According to r2SCAN on HSE06 geometries, vanadium (V, which isn't a vacancy) on Si's site in β-Si3N4 [P63/m] (charge -2, spin 3/2, about Cs symmetry, nucleus: N with 2 Si at 1.66 Å and 1 V at 2.00 Å, 2.0 Å from the atom with the most spin) (remark: in a test radical the isotropic part was over 25% off the all-electron value) has a ¹⁴N isotropic hyperfine coupling constant of -2.56 MHz and an axial part b of the ¹⁴N hyperfine interaction (A∥ = a_iso + 2b) of -0.03 MHz.
At the DD-PBE0 on HSE06 geometries level, Hf incorporated on the Al sublattice in AlN (charge 0, spin 1/2, about Cs symmetry, nucleus: N with 3 Al at 1.87 to 1.90 Å and 1 Hf at 2.10 Å, 2.1 Å from the atom with the most spin) (remark: rough, as it's sensitive to the k-mesh) shows a ¹⁴N isotropic hyperfine coupling constant of 4.60 MHz and an axial part b of the ¹⁴N hyperfine interaction (A∥ = a_iso + 2b) of 1.33 MHz.